Calculated properties

* dimolybdenum nitride (Mo2N) in R-3m, No. 166, (10-11) slab, 9.8 Å thick: DFT-LDA work function Φ 4.33 eV; vs lab value: Mo2N (phase not stated): work function = 5.33 eV
* RuAl2 in I4/mmm, No. 139, (100) slab, 15.6 Å thick: HSE06 hybrid DFT work function Φ 4.22 eV